First-principles data

## CHCHCH(O)CHCCC(ads) on Ru(10-11)
RPBE//rev-vdW-DF2 results
remark: the same calculation in rev-vdW-DF2 missed its lab check
formation energy (against CH4(g), H2O(g) and H2(g)): 10.00 eV